Simulation summary

r2SCAN+rVV10 predicts that the reaction BuSH → SBu* + H* (by S-H scission; BuSH = butanethiol) on 1 ML H(fcc)/Ru(0001) (cell footprint 1.01 nm²) has a Bader net atomic charge of the reacting S at the saddle point of -0.21 e and a Bader net atomic charge of the reacting H at the saddle point of 0.06 e.